First-principles data

When Hf8C5 (R-3m) is calculated with SevenNet-0 (machine-learned potential), the heat of formation is -0.84 eV per atom.
When a sheet of CoO2 (+3.2% uniaxial strain in its plane, at right angles to a shortest lattice vector, other dimensions held) is calculated with PBEsol, the computed bandgap is 0.00 eV.
When CsN6W2 (Fd-3m, cubic) (at 10 GPa) is calculated with PW91, the average DOS within approximately ±0.4 eV of the Fermi level is 0.920 states/eV per atom.
We ran r2SCAN on a 2D slab of Hf3Se8Zr (εxx = +6%, other strain components zero, x ∥ shortest lattice vector) and found that its IP is 6.04 eV.
When BiKZn (P4/nmm, tetragonal) is calculated with PBEsol, the average volume per atom is 29.9 Å³/atom.
When FMoSb (P-6m2, hexagonal) (with the lattice vectors of MoAsF) is calculated with PBE+D3(BJ), the net spin moment is 0.16 μB per atom.
We ran SevenNet-l3i5 (machine-learned potential) on TiSiC2 (P3m1) and found that its min. optical phonon freq. at Γ (imag. as negative) is 65.83 1/cm.
When Mo2Pt3 (P-3m1, trigonal) is calculated with r2SCAN, the heat of formation is 0.09 eV per atom.
When Cs2Se3 (Cmc21) is calculated with r²SCAN+D3(BJ), the computed Eg^dir is 1.097 eV.
We ran LDA on PbSnBr2I2 (Pm) (remark: doubtful: it includes the strain energy of another functional's geometry) and found that its heat of formation is -0.97 eV per atom.
When Nb3Ni3GeSi2 (P-62m) (at 12 GPa) is calculated with SCAN, the average DOS within approximately ±0.2 eV of the Fermi level is 0.707 states/eV per atom.
When CsZr2P2 (I4/mmm) is calculated with PET-OMat-S (machine-learned potential), the elastic stiffness constant C44 is 6.58 GPa, the Poisson's ratio (Voigt–Reuss–Hill average) is 0.341, the isotropic aggregate VP is 3.316 km s⁻¹, the S-wave velocity of the polycrystalline material is 1.627 km s⁻¹ and the elastic-constant Debye temperature TD is 172.8 K.